Formula, Functional, Valence band offset (film relative to the substrate) [eV], Conduction band offset (film relative to the substrate) [eV]
orthorhombic LaGaO3(100) on top of tetragonal CuGaSe2(110), r²SCAN+rVV10 with HSE06 band edges, -3.25, 0.894
P21/m Zn3Mo2O9(001) on P6/mmm Li3N(10-10), r²SCAN+rVV10 with HSE06 band edges, -2.88, -0.477
cubic LiCl(100) on top of cubic Bi2Sn2O7(110), r²SCAN+rVV10 with HSE06 band edges, -0.474, 3.91
C2/m As2Te3(001) on I-42m Cu2WS4(001), r²SCAN+rVV10 with HSE06 band edges, 1.46, -0.181
pyroxene-type BiGaO3(001) on top of cubic Si(110), r²SCAN+rVV10 with HSE06 band edges, -1.80, 0.0226
cubic KCl(110) on top of tetragonal CdAs2(110), r²SCAN+rVV10 with HSE06 band edges, -3.16, 2.52
"tetragonal LaCuOS(001) on top of cubic SrTiO3(100), coincidence cell 2", r²SCAN+rVV10 with HSE06 band edges, 1.84, 1.36
cubic Ge(100) on top of tetragonal Sr3Ti2O7(001), r²SCAN+rVV10 with HSE06 band edges, 3.58, 0.802
"orthorhombic Sr2In2O5(100) on top of monoclinic Ga2O3(100), coincidence cell 2", r²SCAN+rVV10 with HSE06 band edges, 3.50, 1.63
chalcopyrite CaGeN2(100) on top of orthorhombic Sc2S3(001), r²SCAN+rVV10 with HSE06 band edges, -0.0607, 2.02
"orthorhombic LaYO3(100) on top of cubic ScNiSb(110), coincidence cell 2", r²SCAN+rVV10 with HSE06 band edges, -3.56, 2.43
I4/mmm Sr2TiO4(001) on P63/mmc WSe2(0001), r²SCAN+rVV10 with HSE06 band edges, -0.262, 1.86